Simulation summary

HSE06 run on KRb3Ge2I8 (Amm2) finished: average distance from K to its 9 nearest neighbors = 3.973 Å